Calculated properties

Compound & System & Theory & Remark & Share of the conduction band edge on Zr [%] & Spin splitting of the conduction band edge (minority minus majority) [eV] \\
\hline
GaAs (space group F-43m) doped with Zr to 1.4×10²¹ cm⁻³ (6.25% substitution of Ga) & without spin-orbit coupling, periodic arrangement of neutral dopant atoms, undoped bulk r2SCAN cell dimensions & LAK on r2SCAN geometries & not checked against measurements & 0.2 & 0.011 \\